Computed values

a tetragonal ZrO2(100)/chalcopyrite CuBS2(101) stack, fit 2 was studied in r2SCAN+rVV10 with HSE06 band edges, where its valence offset (film less substrate) equals -3.23 eV and its conduction offset (film less substrate) equals -0.270 eV.
a hexagonal BaNiO3(10-10)/tetragonal Ba2ZrO4(110) stack, fit 2 was studied in r2SCAN+rVV10 with HSE06 band edges, where its valence offset (film less substrate) equals -0.165 eV and its conduction offset (film less substrate) equals -1.58 eV.
Within r2SCAN+rVV10 with HSE06 band edges, a cubic Ge(100)/tetragonal Ba2SnO4(001) stack is found to have a valence offset (film less substrate) of 3.93 eV and a conduction offset (film less substrate) of 0.184 eV.
Within r2SCAN+rVV10 with HSE06 band edges, a tetragonal Cu2ZnGeS4(001)/tetragonal Zr3GeO8(001) stack is found to have a valence offset (film less substrate) of 4.11 eV and a conduction offset (film less substrate) of 0.0588 eV.
Within r2SCAN+rVV10 with HSE06 band edges, Pnma Sr2Ge(001) on I-42m Cu2HgGeS4(110) is found to have a valence offset (film less substrate) of 0.370 eV and a conduction offset (film less substrate) of 0.0707 eV.
Within r2SCAN+rVV10 with HSE06 band edges, P3121 Se(10-10) on F-43m BP(110) is found to have a valence offset (film less substrate) of 0.822 eV and a conduction offset (film less substrate) of 0.447 eV.
Within r2SCAN+rVV10 with HSE06 band edges, R-3m B6As(10-11) on P-43m Cu3TaS4(110) is found to have a valence offset (film less substrate) of -0.459 eV and a conduction offset (film less substrate) of 0.0855 eV.
Fm-3m LiI(111) on R-3 Y6WO12(10-11), fit 2 was studied in r2SCAN+rVV10 with HSE06 band edges, where its valence offset (film less substrate) equals 0.864 eV and its conduction offset (film less substrate) equals 1.41 eV.